Task: estimate the r2SCAN result for the (11-20) surface of LaIrGe [No. 194] (8.5-Å-thick slab).
Answer: surface formation energy 1.23 J/m2

Q: What does SG4 give for the (311) surface of L12 Pt3In [Pm-3m] (6.0 Å film) (remark: doubtful: it includes the strain energy of another functional's geometry)?
A: The surface formation energy is 1.97 J/m2.

Q: What does SevenNet-l3i5 (machine-learned potential) give for the (10-10) surface of TaNiSi [No. 189] (5.3-Å-thick slab)?
A: The surface formation energy is 2.51 J/m2.

Q: What does r2SCAN give for the (010) surface of Sr2AgGe2 [No. 12] (9.3-Å-thick slab)?
A: The surface formation energy is 0.90 J/m2.

Q: What does vdW-DF2 give for the (311) surface of α-Ta (6.4-Å-thick slab) (remark: doubtful: it includes the strain energy of another functional's geometry)?
A: The surface formation energy is 2.29 J/m2.
In the lab, Ta (Im-3m) shows a mean surface energy of 2.5 J/m² (solid at melting point).

Task: estimate the SevenNet-l3i5 (machine-learned potential) result for the (010) surface of MgIn3Sn2 [No. 65] (14.3-Å-thick slab).
Answer: surface formation energy 0.30 J/m2

Task: estimate the HSE06 result for the (010) surface of Ca2AlGeAs [No. 11] (12.7-Å-thick slab).
Answer: surface formation energy 0.85 J/m2

Task: estimate the PBEsol result for the (10-10) surface of MgAl2B6 [No. 191] (9.1-Å-thick slab).
Answer: surface formation energy 2.94 J/m2

Task: estimate the LDA result for the (101) surface of Mg2Pt [No. 140] (6.3-Å-thick slab) (remark: doubtful: it includes the strain energy of another functional's geometry).
Answer: surface formation energy 1.30 J/m2

Q: What does PBEsol give for the (100) surface of Rh2PdSn [I4/mmm] (8.1 Å film)?
A: The surface formation energy is 1.83 J/m2.

Q: What does r2SCAN give for the (100) surface of SrLaCo [No. 63] (7.8-Å-thick slab)?
A: The surface formation energy is 0.59 J/m2.

Task: estimate the PBEsol result for the (11-20) surface of NbPtGe [P-6m2] (12.9 Å film).
Answer: surface formation energy 1.72 J/m2